At the CCSD(T)//ωB97X-D3(BJ) level, HfO⁻ formation by electron attachment to gas-phase HfO2 with loss of a neutral oxygen atom (remark: not checked against measurements) shows a thermochemical threshold energy at 0 K of 4.73 eV.